RhBi3 (Pnma): calculated and measured properties

Band gap
- calculated, HSE: 0.00 eV
- calculated, vdW-DF-cx: 0.00 eV
- calculated, r2SCAN+rVV10: 0.00 eV
- calculated, rev-vdW-DF2: 0.00 eV
- calculated, GGA-PBE: 0.00 eV
- calculated, r²SCAN: 0.00 eV
- calculated, r2SCAN+D4: 0.00 eV
- experiment: 0 eV (NiB3 type, orthorhombic, a metal, no gap)

Density
- calculated, r²SCAN: 10.92 g/cm³
- calculated, vdW-DF-cx: 11.43 g/cm³
- calculated, r2SCAN+rVV10: 11.24 g/cm³
- calculated, rev-vdW-DF2: 11.1 g/cm³
- calculated, r2SCAN+D4: 11.19 g/cm³
- calculated, GGA-PBE: 10.78 g/cm³
- experiment: 11.34 g/cm³ (powder, 293 K, annealed at 250 C, immersion in CCl4)

Superconducting temperature
- calculated, Eliashberg theory (on r2SCAN's linear response, with PBEsol's spin-orbit correction), by isotropic Eliashberg theory: 2.4 K
- experiment: 3.2 K (NiB3 type, orthorhombic)